First-principles data

We ran rev-vdW-DF2 on adsorbed cyclo-CCHCHCHCHCH on the (0001) surface of cobalt and found that its d_min(C–Co), adsorbate C to surface Co is 1.91 Å and its longest C–C bond in the adsorbed species is 1.46 Å. We ran rev-vdW-DF2 on CH3CC adsorbed on Al/Co-terminated CoAl(110) and found that its d_min(C–Co), adsorbate C to surface Co is 1.81 Å, its d_min(C–Al), adsorbate C to surface Al is 2.19 Å, its longest C–C bond in the adsorbed species is 1.48 Å and its d_C–H of the adsorbed species is 1.10 Å.